When the initial uptake of bis(ethylcyclopentadienyl)ruthenium after the inhibitor acetylacetone (enol) (100 Pa; a full layer wherever it stays) on wurtzite CoO(0001) with 5.7 bridging OH per nm² (a model of cobalt's native oxide) versus methylated amorphous SiO2 (a model of SiOCH), with 2.8 Si-CH3 and 1.4 OH per nm² (precursor gas at 10 Pa) is calculated with transition-state theory on optB88-vdW//r²SCAN+rVV10 (no better than guessing on published processes) (remark: r2SCAN+rVV10 missed its lab check on sticking probabilities; first steps on ideal surfaces, not a film's selectivity; one patch of a glass that a learned potential made; the limits are for a further step that takes 1 s or no time; the slab may have a lower form; this approach missed its lab check on selectivity; this method nearly closes the oxide's gap; uptake on SiOCH may be too high; uptake on oxidised Co is rough), the lower limit of log10 of the uptake rate on oxidised Co over that on SiOCH (150 °C) is -15.6 and the upper limit of log10 of the uptake rate on oxidised Co over that on SiOCH (150 °C) is -11.9.